Simulation summary

Formula; System; Theory; Remark; Lattice thermal conductivity at 300 K (with only the defect's mass change) [W/(m K)]
4H-SiC; Al_C, 4H polytype, hexagonal (h) C site, charge -1, no free-carrier scattering, 1e20 defects/cm³, averaged over directions; PBEsol (partly with r²SCAN force constants) + T-matrix and Boltzmann transport; "the same calculation in r2SCAN missed its lab check on dopants that give free carriers; from a small supercell, whose images affect the defect strongly"; 370